{"compound": "HfZrPt2Ga4", "space_group": "Amm2, No. 38", "system": "at 16 GPa", "method": "PBEsol", "density of states within about 0.2 eV of the Fermi level [states/eV per atom]": 0.338}
{"compound": "AlB2N3", "space_group": "I-4m2, No. 119", "method": "GLLB-SC", "computed band gap [eV]": 5.5}